1. (100) half-Heusler ScPtSb surface [F-43m]: r²SCAN surface energy per unit area 1.40 J/m²